Computed values

With RPBE//r²SCAN+rVV10, we obtain for the etch step (*Ge)2(*GeH)GeF + HCl(g) → (*Ge)2GeClF + *GeH2 (HCl breaking the Ge-Ge dimer bond) on Ge(100)-(2×1), with one H on each dimer atom (1.28 nm² cell) (remark: not checked against measurements) a pre-reaction adsorption energy (negative = favorable) of 0.03 eV.

Calculations on the reaction N-H* + ZrCp(NMe2)3 → N-Zr(C5H5)(NMe2)2* + HNMe2 (first ligand exchange) on α-cristobalite SiO2(101) with 4.9 NH2 per nm² (1.63 nm² cell) with HSE06-D3(BJ)//r²SCAN+rVV10 (remark: not checked against measurements; the surface is metastable, as it has a lower form) yield an adsorption energy prior to reaction (negative values indicate binding) of -0.96 eV, a ΔE<sub>rxn</sub> (separated reactants → separated products) of -0.77 eV, an overall reaction energy at the most favourable site found (isolated reactants → isolated products) of -0.89 eV, an energy change on going from infinitely separated reactants to surface-bound products, before any desorb of -0.99 eV and an E<sub>des</sub> of the gas-phase product of 0.21 eV.

With r²SCAN+rVV10, we obtain for the reaction SnH4(g) → SnH3* + H* (dissociative adsorption) at two top atoms that face each other across a trough (bare Si and bare Si) on otherwise H-saturated Si(110) (1.25 nm² cell) (remark: not checked against measurements) an adsorption energy prior to reaction, negative for binding of -0.22 eV and an energy of the product relative to the separated reactants of -2.70 eV.